First-principles data

With rev-vdW-DF2, we obtain for Al(CH₃)₃Cl(a) + MoO₂Cl(a) → Al(CH₃)₂Cl(a) + MoO₂(CH₃)Cl(a) on a Mo(111) surface (remark: this method missed its lab check; close to its periodic image, so may depend on the cell's size; the barrier may be far too high, as the path may not begin at the reactant's lowest pose; only an estimate, as no saddle converged; further bonds break past the saddle) an energy barrier measured from the isolated adsorbed reactants of 0.90 eV.
With rev-vdW-DF2, we obtain for the reaction Ru(Me-amd)* + O* → Ru(CH3NC(CH3)NCH2)* + OH* on Ru(10-11) (Me-amd: N,N'-dimethylacetamidinate) (remark: this method missed its lab check) an energy barrier measured from the isolated adsorbed reactants of 1.47 eV.
Calculations on the reaction Rh(C2H4)2(acac)* + H* → Rh(C2H4)2* + Hacac* on Rh(111) (Hacac: acetylacetone (enol), acac: acetylacetonate) with optB88-vdW//rev-vdW-DF2 (remark: the same calculation in rev-vdW-DF2 missed its lab check; only an estimate, as no saddle converged) yield an energy barrier measured from the isolated adsorbed reactants of 0.93 eV.